r²SCAN predicts that Mo in Im-3m (in biaxial tension in (100), equal strains in the plane, free along its normal) has a Mo–Mo distance for the most elongated neighbor pair under 0% biaxial strain of 3.151 Å, a Mo–Mo distance for the most elongated neighbor pair under 0.8% biaxial strain of 3.177 Å, a Mo–Mo distance for the most elongated neighbor pair under 2% biaxial strain of 3.214 Å, a Mo–Mo distance for the most elongated neighbor pair under 4% biaxial strain of 3.277 Å, a Mo–Mo distance for the most elongated neighbor pair under 6% biaxial strain of 3.340 Å and a Mo–Mo distance for the most elongated neighbor pair under 8% biaxial strain of 3.404 Å.